At the r2SCAN level, a neutral sulfur interstitial (Sᵢ) in Mg₈S₄Se₃Te (P3m1) (48-atom supercell, referenced to the pure elements) shows a defect formation energy of 0.94 eV. According to PET-OMat-S (machine-learned potential), the (100) surface of monoclinic CoGe (C2/m) (17.1 Å film) has a surface energy of 1.66 J/m2. At the r2SCAN level, tin-site arsenic (AsSn) in ordered Sn₀.₁Si₀.₉ (R3m) (1 out of 4) shows a substitution energy of -0.23 eV. According to PBEsol, Ag8Br2SI5 (Cm) (close pair) (remark: doubtful) has an interaction energy of the pair (negative for attraction) of -0.053 eV. At the r²SCAN+D3(BJ) level, Hf₂S₅Se₃Sn₂ (Pm) shows a volume of 24.1 Å³/atom. At the LDA level, the (10-10) surface of GeRuSc (P-62m) (11.9 Å slab) shows a computed band gap of 0.00 eV. At the PBE+D3(BJ) level, a 2D sheet of BiSbSeTe₂ (R3m) (3 layers thick) shows a mean distance to the nearest neighbour of 3.014 Å, a height between the outermost atoms of 26.89 Å and a mean spacing of the layers of 9.874 Å. According to PBEsol, the (001) surface of MnP-type PdGe (Pnma) (12.4 Å film) has a surface energy of 1.49 J/m2. According to PET-OMat-S (machine-learned potential), Al4Ga2As3I3 (Cm) (remark: doubtful: it includes the strain energy of another functional's geometry) has an energy of mixing from Ga2AsI and Al2AsI in the Cm structure of 11.08 meV/atom. At the PBEsol+D3(BJ) level, a 2D sheet of 2H-CdI₂ (layer count 1) shows an electron affinity of 3.67 eV. At the PBE level, Cu substituting for Ir (site 5 of 6) in Ir11Ni (P-6m2) (9.09% Cu) shows a lattice constant a of 2.734 Å, a lattice constant c of 26.20 Å, a mean distance from the doped site to its 12 nearest neighbours of 2.701 Å and a change in volume per atom of -1.153 %. According to PET-OMat-S+D3(BJ) (machine-learned potential), ordered Sn₂.₅Ge₀.₅C₂ (I-4) has a volume of 18.1 Å³/atom. At the PBEsol level, barium-site potassium (KBa) in ordered Ba₀.₅Sr₀.₅Si₂ (P2/m) (1 out of 4) shows a substitution energy of 1.39 eV. According to PBE+D3, a neutral interstitial oxygen atom (Oᵢ) in Ag₃CuI₄ (P-43m) (32-atom supercell, referenced to the pure elements) (remark: doubtful: it includes the strain energy of another functional's geometry) has a defect formation energy of 0.63 eV. According to SCAN, Al3GaAs4 (Pm-3m) (remark: doubtful) has an energy of mixing from AlAs and GaAs in the Fm-3m structure of -0.145 meV/atom. At the PBEsol level, Ga₃InP₃Sb (P1) shows a computed band gap of 0.40 eV. According to PBE+D3(BJ), Nb₂SSe₇Ta₂ (Cm) has a volume of 21.1 Å³/atom. According to PBEsol, the (100) surface of cuprostibite (Cu₂Sb) (9.9 Å slab) has a density of states within about 0.2 eV of the Fermi level of 0.291 states/eV per atom. In the lab, CdTe (phase not stated) shows an ionisation energy of 5.78 eV (photothreshold). At the PBE+D3(BJ) level, the (11-20) surface of wurtzite CdTe (P63mc) (11.7 Å film) shows an ionization energy of 5.36 eV. According to PBEsol, the (110) surface of B₄CoMn (Pmm2) (7.1 Å slab) has a density of states within about 0.2 eV of the Fermi level of 0.426 states/eV per atom. At the PW91 level, a neutral gold-on-copper antisite (AuCu) (next to 8 Au and 4 Cu) in Au₅Cu₃ (I4/mmm) (supercell of 32 atoms) shows a density of states within about 0.4 eV of the Fermi level of 0.272 states/eV per atom. According to PET-MAD-S 1.6 (machine-learned potential), the (010) surface of ordered W₀.₂Mo₀.₈ (Fmmm) (6.7 Å slab) has a surface energy of 3.11 J/m2. According to r2SCAN, the (001) surface of ordered Sn₀.₂₅Si₀.₇₅ (Cmcm) (H-passivated thin film, t = 4.0 Å) has a computed band gap of 2.30 eV. According to PBEsol, the (11-20) surface of ordered Hg₀.₂Zn₀.₈S (R3m) (5.8 Å slab) has a mean distance to the nearest neighbour of 2.289 Å, a distance between the film's outermost nuclei of 4.584 Å and a shortest distance between two atoms of 2.243 Å. According to WC, orthorhombic BiF₃ has a computed band gap of 4.38 eV. At the r2SCAN level, the (100) surface of TiNbO4 (Cmmm) (6.6 Å film) shows a mean distance to the nearest neighbour of 1.899 Å, a distance between the film's outermost nuclei of 6.240 Å and a shortest distance between two atoms of 1.815 Å. At the r2SCAN level, Sc2InAl3N6 (Cm) shows a lattice constant a of 10.11 Å, a lattice constant b of 3.047 Å and a lattice constant c of 8.763 Å. According to PBE, oxygen-site nitrogen (NO) (site 2 of 4) in BaO₆SrTi₂ (P4mm) (1 out of 24) has a net spin moment of the cell of 1 μB. According to PBEsol, AsLi₂Mg₂P (P-4m2) (remark: doubtful) has a mean electronic relative permittivity of 7.445 and a long-wavelength refractive index (mean over directions) of 2.729. At the r2SCAN level, the (11-20) surface of hexagonal close-packed Re (9.7 Å slab) (remark: doubtful: it includes the strain energy of another functional's geometry) shows a surface energy of 3.20 J/m2. At the AM05 level, a neutral N vacancy in Si2N2O (Cmc21) (30-atom cell) shows a net spin moment of the cell of 1 μB and a largest spin moment on one atom of 0.336 μB. As measured, OTi (phase not stated) has a work function of 4.7 eV (photoemission spectroscopy). According to PBE, the (10-10) surface of epsilon-OTi (11.6 Å slab) has a work function of 3.63 eV.